Formula & Space group & System & Theory & Result \\
\hline
HfV$_{3}$O$_{8}$ & No. 47 & - & GGA-PBEsol & ΔE$_{f}$ -2.67 eV per atom \\
ZrPtSe$_{4}$ & No. 10 & - & r2SCAN+rVV10 & cell volume per atom 23.5 Å³/atom \\
YAlN2 & P3m1 & -2.4% biaxial strain in the (0001) plane & GGA-PBEsol & out-of-plane strain ε$_{⊥}$ for the (0001) orientation 2.541 % \\
Cs4ZrGeCl12 & R-3m & - & GGA-PBEsol & ΔE$_{f}$ -1.80 eV per atom \\
ordered AlSe$_{0.5}$S$_{0.5}$ & No. 31 & - & GW (G0W0 from PBEsol) & calculated minimum direct band gap 2.741 eV \\
Mn$_{6}$IrFeN$_{2}$ & No. 225 & - & SevenNet-l3i5 (machine-learned potential) & ΔE$_{f}$ -0.13 eV per atom \\
ordered InSbS$_{1.5}$Te$_{1.5}$ & No. 8 & - & LDA & cell volume per atom 26.4 Å³/atom \\
Mn$_{3}$Ru$_{3}$In$_{2}$C$_{2}$ & No. 99 & - & GGA-PBEsol & magnetic moment 0.71 μB/atom \\